Calculations on a Br atom (in Br3Ti; bonded to Ti) of reacted TiBr4 (split into Br3Ti (on O and Ru) and Br (on Ru)) on Ru(0001), with a quarter layer of O in hcp hollows (2×2) (coverage 0.99 per nm²) with RPBE ΔSCF on r²SCAN+rVV10 geometries (remark: its lab check passed, but had no case like this; other products may be lower) yield a Br 3d5/2 binding energy (referenced to the Fermi level, calibrated to one measured line) of 68.32 eV.